Simulation summary

compound; space group; system; theory; remark; result
GaAlO3; R32, No. 155; -; RPBE; doubtful: it includes the strain energy of another functional's geometry; formation energy per atom -2.20 eV per atom
InGa2P3; Imm2, No. 44; -1% biaxial strain in the (001) plane; MS2; -; calculated Eg^dir 1.861 eV
c-BN; -; at 1.5 GPa; GFN1-xTB (tight binding); -; hole effective mass mh* harmonically averaged over directions 0.743 mₑ
Fe6CoNi5; P4/mmm, No. 123; -; WC; -; magnetic moment 1.67 μ_B/atom